Simulation summary

We ran HSE06 on Sn3Ge2SiN8 (#44) and found that its calculated widest band gap in the vicinity of the Fermi level is 2.183 eV and its calculated HOMO-LUMO gap is 2.183 eV.

When Bi substituting for Sn in TiSnS3Se (P3m1) (1 in 4) is calculated with PBE+D3(BJ), the ΔE_sub is 1.33 eV.

When a (010) slab of orthorhombic PbF2 (3.9 Å film) is calculated with HSE06@PBE, the electron affinity is 1.88 eV.

We ran PBEsol on a (100) slab of Al2GaAsSb2 (#44) (4.2 Å film) and found that its mean nearest-neighbor separation is 2.490 Å, its film thickness measured between the outermost atomic centers is 2.843 Å and its minimum interatomic distance is 2.413 Å.

When the neutral point defect V_I (site 3 of 6) in Cu2AuI3 (#156) (36-atom cell, from the pure elements) is calculated with SevenNet-l3i5 (machine-learned potential), the formation enthalpy is 1.36 eV.

When the point defect Ga_Cd (site 2 of 4) in Cd4Mg2Se3Te3 (#156) (1 in 12) is calculated with PBEsol (remark: doubtful: the moment doesn't fit the electron count, so bands are partly filled on this k-mesh), the net spin magnetization integrated over the cell is 0.589 μB and the largest local spin magnetic moment μ_spin is 0.112 μB.

We ran PBE on a (100) slab of MoWSi4 (#65) (6.8 Å film) and found that its surface energy γ is 2.21 J/m².

We ran r²SCAN on the point defect Sb_As (site 2 of 2) in Al4PAs3 (#25) (1 in 12) and found that its lattice parameter a is 3.998 Å, its unit-cell edge length b is 8.000 Å, its cell length c is 5.653 Å, its avg. dopant–NN distance (4 neighbors) is 2.612 Å and its volume change per atom is 1.643 %.

When the neutral point defect Ga_i in AlGaN2 (#156) (32-atom cell, from the pure elements) is calculated with SevenNet-0 (machine-learned potential), the formation enthalpy is 7.51 eV.

We ran PBEsol on a (110) slab of TiGeSi (#22) (6.3 Å film) and found that its electron work function is 4.69 eV.

Experimentally, bulk C (diamond, Fd-3m) has a band gap of 5.5 eV (300 K). We ran PBEsol on the (111) surface of C (Fd-3m) (12.3 Å film, hydrogen-capped) and found that its calculated VBM–CBM gap is 2.72 eV.

When a (110) slab of Al2CuRh (#123) (8.4 Å film) is calculated with LDA (remark: doubtful: it includes the strain energy of another functional's geometry), the surface energy γ is 1.72 J/m².